{"compound": "the gas-phase ligand exchange WH2Cl4 + SiH4 → WH3Cl3 + SiH3Cl", "method": "ωB97M-V//ωB97X-D3(BJ)", "remark": "not checked against measurements; a lower saddle may exist", "activation enthalpy ΔH‡ at 298 K for the singlet pathway from isolated reactants [kJ mol⁻¹]": 23.0}